Simulation summary

At the DFT (r2SCAN) level, B on Ga's site at the threading screw (c-type) dislocation in GaN [P63mc] (Burgers vector [0001], line along [0001], lowest core structure found, one defect per 10.4 Å of line) shows a nearest-neighbor distance of B at the dislocation core, charge state +2 of 1.42 Å, a Loewdin partial charge of the boron atom at the dislocation core, for overall defect charge +2 of 0.28 e, a distance of the lowest-energy site from the dislocation core centre, charge state +2 of 1.3 Å and a Voronoi excess volume, before segregation, of its most favourable core site at charge +2 of 9.0 %.